First-principles data

With HISS, we obtain for Sr2N2Cl in C2/c (-3% biaxial strain in the (001) plane, other dimensions held) a theoretical band gap Eg of 0.0 eV.